Computed values

Within HSE06, BaMgPH (P6_3mc, #186) (-1% equibiaxial strain in (0001)) (remark: without LO-TO splitting) is found to have a highest optical phonon frequency at Γ of 1184 cm^-1.